Q: What does rev-vdW-DF2 give for Al(CH₃)₂BrCl adsorbate on D0₂₃-type ZrAl₃(110), Al termination?
A: The nearest surface Al distance from adsorbate Br is 2.57 Å, the nearest surface Al distance from adsorbate Cl is 2.40 Å, the Al–Br bond length in the adsorbate is 2.49 Å, the Al–C bond length in the adsorbate is 1.95 Å and the Al–Cl bond length in the adsorbate is 2.32 Å.